PET-OMat-S (machine-learned potential) run on orthorhombic FePd2Mn3Ni9 (Imm2) finished: transverse speed of sound in a polycrystal = 2.770 km/s, elastic Debye temperature = 403.0 K
GGA-PBEsol run on In3SnBi (C2/m), (001) surface, 10.6 Å film finished: work function = 3.99 eV
HSEsol run on Ba3CuIn (C2/m), (010) surface, 8.6 Å film (remark: doubtful: it includes the strain energy of another functional's geometry) finished: surface energy = 0.34 J/m²
r²SCAN run on tetragonal AgCuTl2Cl6 (I4/mmm), neutral Tl_Cl (site 1 of 2), 30-atom cell finished: density of states within about 0.4 eV of the Fermi level = 0.278 states/eV per atom
GGA-PBEsol run on triclinic Pd6Bi5AsSb2 (P1), middle pair (remark: doubtful: the cells may differ in a second way, such as a distortion that only some of them made, so their differences needn't come from the stated change) finished: interaction energy of the pair (negative for attraction) = -0.178 eV
LDA run on rhombohedral TiAu3Zn3 (10-11) surface (R-3), 11.0 Å film (remark: doubtful: it includes the strain energy of another functional's geometry) finished: surface energy = 1.25 J/m²
HSE run on tetragonal BeAg2I4 (I-42m), Br_I, 5% Br finished: calculated widest gap near the Fermi level = 3.577 eV, calculated gap between filled and empty levels = 3.577 eV
vdW-DF2 run on Hf2Sb (I4/mmm), Si substituting for Sb, 1 in 16 (remark: doubtful: it includes the strain energy of another functional's geometry) finished: substitution energy = -0.01 eV
GGA-PBEsol run on monoclinic Sr5SnSe6 (0 1 0) surface (C2/m), 13.1 Å film finished: surface energy = 0.72 J/m²
r²SCAN run on monoclinic EuTaO4 (C2/c), Cl_O (3-fold site), 1 in 16 finished: density of states within about 0.4 eV of the Fermi level = 0.250 states/eV per atom, spin polarisation near the Fermi level = 100 %, net spin moment of the cell = 25 μB, largest spin moment on one atom = 6.216 μB
r²SCAN+SOC run on orthorhombic Ir29PtAl6 (Cmmm) finished: density of states within about 0.4 eV of the Fermi level = 0.803 states/eV per atom
PBEsol+DMFT run on orthorhombic Cu3GeO4 (0 1 0) surface (Pmn2_1), 10.9 Å film finished: largest lasting moment of a d shell in the paramagnet = 0.003 μB, largest instantaneous moment of a d shell = 0.239 μB, mass enhancement of the quasiparticles = 1.000